Simulation summary

SrTiNiAs2 (C2) by BEEF-vdW (remark: doubtful: it includes the strain energy of another functional's geometry) => formation enthalpy -0.76 eV atom⁻¹
Fe6ZnSi (P-6m2) by PET-OMat-S (machine-learned potential) => formation enthalpy -0.12 eV atom⁻¹
orthorhombic RuPd4IrSi3 (Amm2) by MACE-MPA-0 (machine-learned potential) => formation enthalpy -0.56 eV atom⁻¹
orthorhombic Ca2SiTe4 (Imma), Imma order with 46% unlike pairs by r²SCAN-L (remark: doubtful: it includes the strain energy of another functional's geometry) => formation enthalpy -0.72 eV atom⁻¹
monoclinic In4Ge4Te3S (Pm) by rev-vdW-DF2 => formation enthalpy -0.21 eV atom⁻¹
monoclinic Zr2TaTe6 (C2/m) by r²SCAN+rVV10 (remark: doubtful: it includes the strain energy of another functional's geometry) => formation enthalpy -0.82 eV atom⁻¹
monoclinic C6H6BrN (P21/m) by DFT (LDA) (remark: doubtful: it includes the strain energy of another functional's geometry) => formation enthalpy -0.09 eV atom⁻¹
trigonal Rb3Cl2Br (P-3m1) by DFT (LDA) => formation enthalpy -2.08 eV atom⁻¹
cubic In2MnZnF6 (Fm-3m) by DFT-PBEsol => formation enthalpy -2.00 eV atom⁻¹
tetragonal Hf2AuNiCu2In2 (P-4m2) by DFT-r2SCAN => formation enthalpy -0.33 eV atom⁻¹
Co3Pd2Fe3 (P3m1) by AM05 (remark: doubtful: it includes the strain energy of another functional's geometry) => formation enthalpy 0.12 eV atom⁻¹
trigonal La3In2Ga (P-3m1) by DFT (LDA) (remark: doubtful: it includes the strain energy of another functional's geometry) => formation enthalpy -0.50 eV atom⁻¹